Q: What does r²SCAN give for triclinic C₆Si₃SnTa₂ (P1) (in the unit cell of Ge₂SnSi₃C₆)?
A: The mean distance to the nearest neighbour is 1.760 Å and the mean distance from the Ta site to its 3 nearest neighbours is 2.109 Å.

Task: estimate the PET-OMat-S (machine-learned potential) result for orthorhombic Cu₂Rh₂TiW (Imm2) (remark: without LO-TO splitting).
Answer: top optical phonon 391 cm-1

Task: estimate the TASK result for rhombohedral Cl₆PtSr (R-3m) (in the unit cell of SrPtBr₆) (remark: doubtful).
Answer: mean electron mass 0.78 m_e

Q: What does HSE06 give for tetragonal AgAl₃Bi₂Se₂ (P-4m2)?
A: The volume is 28 Å³/atom.

Task: estimate the r²SCAN result for orthorhombic As₅B₂Ga₂In (Imm2) (remark: doubtful: the gap is so narrow that the bands may be inverted).
Answer: mean electron mass 0.35 m_e

Q: What does N12 give for monoclinic C₆H₇N₃O₃ (P2₁/c) (biaxial ε∥ = -0.8%, (001) plane) (remark: doubtful)?
A: The mean electron mass is 4.21 m_e.

Q: What does r²SCAN give for tetragonal HfO₆SrTi₂ (P4/mmm) (under 6 GPa pressure)?
A: The change in volume is -2.831 %.

Q: What does r²SCAN give for HfSn2SiO8 (Pmmn) (remark: doubtful: a label or description may not fit the structure that was computed)?
A: The energy relative to the Immm order is -20.17 meV/atom.